Computed values

According to DFT (PBEsol), Ag$_6$In (C2/m) has a bulk modulus B$_0$ of 111 GPa. At the hybrid DFT (HSE06) level, NbVAu$_2$ (P4/mmm) shows a bulk modulus B$_0$ of 194 GPa. According to DFT-LDA, Ba$_2$SrCaTe$_4$ (I4/mmm) has a bulk modulus B$_0$ of 39 GPa. According to HSE06+D3(BJ), La$_4$TeSe$_3$S$_2$ (Pm) has a bulk modulus B$_0$ of 36 GPa. At the DFT (PBEsol) level, YbPdAg$_4$ (F$\bar{4}$3m) shows a bulk modulus B$_0$ of 103 GPa. At the DFT (PBEsol) level, MnPdNi$_4$ (F$\bar{4}$3m) shows a bulk modulus B$_0$ of 191 GPa. According to SevenNet-0 (machine-learned potential), CaSnO$_2$ (Pmmn) has a bulk modulus B$_0$ of 29 GPa. According to DFT (PBEsol), TaRhPtZn (I$\bar{4}$m2) has a bulk modulus B$_0$ of 246 GPa. At the hybrid DFT (HSE06) level, SnZrICl$_5$ (P1) shows a bulk modulus B$_0$ of 8 GPa. According to HSE12s, ScIn$_2$Al (P4/mmm) has a bulk modulus B$_0$ of 72 GPa. At the PET-OMat-S (machine-learned potential) level, TaNiCo$_4$ (F$\bar{4}$3m) shows a bulk modulus B$_0$ of 184 GPa. At the PET-MAD-S 1.6+D3(BJ) (machine-learned potential) level, Cd$_4$MgSTe$_4$ (R3m) shows a bulk modulus B$_0$ of 42 GPa.